Computed values

- tetragonal Al2AsSb (I-42d): LDA formation energy from the elements -0.33 eV/atom
- rhombohedral Ga2Na5 (R-3m): SevenNet-0 (machine-learned potential) formation energy from the elements -0.02 eV/atom
- Sr2Pd3O5 (Cmmm): BEEF-vdW formation energy from the elements -1.37 eV/atom
- tetragonal SnAgCuBeTe4 (I-4): HSE06 formation energy from the elements -0.28 eV/atom
- rhombohedral NiIrLa2 (R3m): r²SCAN+D3(BJ) formation energy from the elements -0.43 eV/atom
- orthorhombic Y4Se3O4 (Amm2): r²SCAN formation energy from the elements -3.13 eV/atom
- tetragonal Al5P4Sb (I-4): r²SCAN formation energy from the elements -0.62 eV/atom
- tetragonal LiAlO2 (lithium aluminate) (I-42d): PBEsol formation energy from the elements -2.74 eV/atom; vs experiment: LiAlO2 (phase not stated): formation enthalpy = -3.0799 eV/atom (298 K)
- rhombohedral HfTeCl2 (R3m): TPSS formation energy from the elements -0.93 eV/atom
- PdSiGe (Pmn21): LDA formation energy from the elements -0.31 eV/atom
- trigonal Hg6S5Se (P31m): PBEsol formation energy from the elements -0.20 eV/atom
- AlZn (I41/amd): HSE06 (remark: doubtful: it includes the strain energy of another functional's geometry) formation energy from the elements 0.05 eV/atom
- Sc4Se3SCl4 (Fmm2): r²SCAN+rVV10 formation energy from the elements -2.26 eV/atom
- MgGa2 (Fd-3m): HSE06 (remark: doubtful: it includes the strain energy of another functional's geometry) formation energy from the elements -0.03 eV/atom; vs experiment: MgGa2 (phase not stated): formation enthalpy = -34.2 kJ/mol (referred to solid Mg and solid Ga)
- triclinic AlGaMgSe2STe (P1): PBEsol formation energy from the elements -0.80 eV/atom
- trigonal Ce2O2Te (cerium oxytelluride) (P-3m1): HSE06 formation energy from the elements -3.35 eV/atom